First-principles data

| Crystal | Space group | System | Theory | Remark | Result |
|---|---|---|---|---|---|
| Zr2N2O | C2/m | - | hybrid DFT (HSE06) | - | calculated energy gap 3.0 eV |
| ZrTa2 intermetallic | P6_3/mmc | (10-10) face, 9.6 Å thin film | r2SCAN+D3(BJ) | - | work function φ 3.8 eV |
| SrCoRuGe2 (strontium cobalt ruthenium germanide) | I-4m2 | - | PET-OMat-S (machine-learned potential) | without LO-TO splitting | highest phonon wavenumber at q = 0 (without LO–TO splitting) 291 cm^-1 |
| Ca6SeS5 | C2/m | - | DFT (r2SCAN) | - | mean bond length at the S site for 6-fold coordination 2.864 Å |
| RuPtNi2Al2 intermetallic | P4mm | - | DFT (r2SCAN) | - | lattice parameter a 2.827 Å; cell parameter along the c axis 9.471 Å; volumetric mass density 10.25 g/cc; mean nearest-neighbour distance 2.496 Å; closest atom–atom distance 2.414 Å |
| Hg3Mg2SSe4 | Cm | - | M06-SX | - | calculated energy gap 0.9 eV |
| Mg4Sn3 intermetallic | Immm | - | DFT (LDA) | doubtful: it includes the strain energy of another functional's geometry | E_f -0.2 eV/atom |
| Rb2TeBr4I2(101) surface | I4/m | 6.4 Å thin film | BEEF-vdW | - | ionization potential 6.4 eV |
| SrNi4In2 intermetallic | I4/mcm | (101) face, 8.3 Å thin film | mBEEF | - | work function φ 3.5 eV |
| hexagonal tantalum diboride | - | - | MS2 | - | density of electronic states g(E) within roughly 0.4 eV on either side of the Fermi level 0.320 states/eV per atom |
| Sb3AsS6 | - | neutral As-on-Sb antisite defect (3-fold site) in a sheet, cell size N_atoms = 40 | DFT-PBEsol | - | out-of-plane distance between the outermost atoms 5.296 Å; mean outward displacement of first-shell atoms from the defect site -0.100 Å; maximum displacement of a host atom from its unrelaxed position 0.165 Å |
| Ti2Ag intermetallic | I4/mmm | Pd substituting for Ag, 1 out of 9 | DFT (r2SCAN) | - | substitution energy -1.1 eV |
| In2Ga2NiLu3Ge | Amm2 | - | BEEF-vdW | doubtful: it includes the strain energy of another functional's geometry | enthalpy of mixing ΔH_mix from the P-62m end members Lu3NiGa2Ge3 and Lu3NiGa2In3 10.60 meV/atom |
| GaHgSbTe(11-20) surface | R3m | 6.6 Å thin film | hybrid DFT (HSE06) | - | calculated energy gap 0.9 eV |
| HfNbN2 (hafnium niobium nitride) | P-6m2 | Ta substituting for Nb (site 1 of 2), 1 out of 12 | r2SCAN+SOC | - | density of electronic states g(E) within roughly 0.4 eV on either side of the Fermi level 0.286 states/eV per atom |
| Pd8SbSe2(110) surface | C2/m | 7.7 Å thin film | DFT (LDA) | - | work function φ 5.0 eV |
| CsVO3 | Pbcm | (010) surface, 6.1 Å film | PET-OMat-S+D3(BJ) (machine-learned potential) | - | surface energy γ 0.2 J/m^2 |
| BeZn3Te4 (beryllium zinc telluride) | P3m1 | Al substituting for Be, 1 out of 4 | DFT (r2SCAN) | - | substitution energy 1.0 eV |
| AgCd2AlSe4 (silver cadmium aluminum selenide) | I-42m | - | r2SCAN+D3(BJ)-ATM | doubtful | mh* (harmonic average over directions) 0.455 m_0 |
| SrAgGe3 (strontium silver germanide) | I4mm | - | r2SCAN+D3(BJ) | - | density of electronic states g(E) within roughly 0.2 eV on either side of the Fermi level 0.242 states/eV per atom |
| Ti4TaRu3Al2 intermetallic | P4mm | neutral vacant Ti site (site 4 of 4), 40-atom cell, μi = μi(pure element) | r2SCAN+rVV10 | - | defect formation energy 1.3 eV |
| Zr2Hf2S7Se | Cm | two-dimensional (2D) nanosheet, 1L nanosheet | rev-vdW-DF2 | - | ionization potential 6.3 eV |
| Ir3Se2Te4(110) surface | C2/m | 3.9 Å thin film | N12 | doubtful: it includes the strain energy of another functional's geometry | surface energy γ 0.7 J/m^2 |
| Ni2MnGa intermetallic | I4/mmm | (100) face, 5.6 Å thin film | DFT (r2SCAN) | doubtful: it includes the strain energy of another functional's geometry | surface energy γ 1.9 J/m^2 |